| formula | system | theory | remark | lower limit of log10 of the uptake rate on TiN(100) over that on SiO2 (150 °C) | lower limit of log10 of the uptake rate on TiN(100) over that on SiO2 (250 °C) | lower limit of log10 of the uptake rate on TiN(100) over that on SiO2 (350 °C) | upper limit of log10 of the uptake rate on TiN(100) over that on SiO2 (150 °C) | upper limit of log10 of the uptake rate on TiN(100) over that on SiO2 (250 °C) | upper limit of log10 of the uptake rate on TiN(100) over that on SiO2 (350 °C) |
|---|---|---|---|---|---|---|---|---|---|
| bare TiN(100) versus amorphous SiO2 with 4.1 OH per nm² | initial uptake of bis(ethylbenzene)molybdenum after the inhibitor pyridine (100 Pa; a full layer wherever it stays), precursor at 10 Pa | transition-state theory on r2SCAN+rVV10 (no better than guessing on published processes) | this method missed its lab check on sticking probabilities; first steps on ideal surfaces, not a film's selectivity; one patch of a glass that a learned potential made; the limits are for a further step that takes 1 s or no time; the slab has a lower form; this approach missed its lab check on selectivity; uptake on SiO2 is rough; uptake on TiN(100) is rough | -22.4 | -18.1 | -15.2 | -20.9 | -14.2 | -9.7 |